First-principles data

monoclinic ZrO2 [P21/c], Ta on Zr's site next to a vacancy of O, charge -1, on the O site with 4 Zr at 2.15 to 2.27 Å, atom: Zr with 6 O at 2.11 to 2.23 Å, 2.1 Å from the defect
functional: r²SCAN
remark: the vacancy's electrons may be shared out unevenly
ground-state partial charge on zirconium from Bader analysis: 2.33 e
defect-induced change in the Bader charge on zirconium: -0.33 e